3R-Nb2CS2, +0.8% uniaxial strain along [11-20]
functional: r2SCAN+D3(BJ)
DOS within ~0.2 eV of EF: 0.312 states/eV per atom
strain energy per atom: 0.786 meV atom⁻¹
stress along the uniaxial loading direction (positive for tension): 2.037 GPa

C8H18N2Te4 in C2/m, at 2 GPa
functional: rVV10
lowest zone-center optical phonon frequency (negative if imaginary): -60.02 cm⁻¹

Zr3NiGe2Si2 in Pmm2, at 20 GPa
functional: PET-OMat-S (machine-learned potential)
average volume per atom: 15.2 Å^3/atom

tetragonal Al3Co6MoHf2 in P4/mmm, +2.4% biaxial strain in the (001) plane
functional: PBEsol
net magnetic moment μ: 0.34 μ_B/atom

ZrS2 in P63mc, -0.5% biaxial strain in the (0001) plane
functional: r2SCAN+rVV10
calculated bandgap energy: 1.27 eV
measured: unstrained ZrS2 (phase not stated): band gap 1.68 eV (indirect)

monoclinic C4S6 in P21/c
functional: r2SCAN+D3(BJ)
hole effective mass mh* harmonically averaged over directions: 1.849 m_0

BaSrMg5Au5 in Pmmm
functional: PBEsol
DOS within ~0.4 eV of EF: 0.452 states/eV per atom

tetragonal PbMnSr in P4/nmm
functional: HISS
remark: not the ground state
DOS within ~0.2 eV of EF: 0.163 states/eV per atom
spin polarization ratio near the Fermi energy: -36.84 %
largest local magnetic moment (spin contribution): 4.641 μ_B

rhombohedral NbTi2Hf2N5 in R-3m
functional: optB86b-vdW
calculated bandgap energy: 0.00 eV

RuNi7Ge4 in P-3m1
functional: r2SCAN+rVV10
ΔHf: -0.24 eV per atom

hexagonal Nb3GeO6 in P6322, +0.8% biaxial strain in the (0001) plane
functional: optPBE-vdW
average volume per atom: 13.7 Å^3/atom

CoAuAl in F-43m
functional: optB88-vdW
remark: not the ground state
DOS within ~0.2 eV of EF: 1.826 states/eV per atom
⟨vF⟩: 1.711 10⁵ m/s
spin polarization ratio near the Fermi energy: -74.60 %
largest local magnetic moment (spin contribution): 1.473 μ_B

rhombohedral Ga2S2Te in R-3m, -3% biaxial strain in the (0001) plane
functional: HSE06+D3(BJ)
DOS within ~0.2 eV of EF: 0.180 states/eV per atom

hexagonal K4Na2SbBi in P-6m2
functional: HSE06
ΔHf: -0.48 eV per atom

TiTaS2Se2, sheet
functional: HSE06
calculated bandgap energy: 0.00 eV

hexagonal GeSSe in P63mc
functional: rev-vdW-DF2
average volume per atom: 21.4 Å^3/atom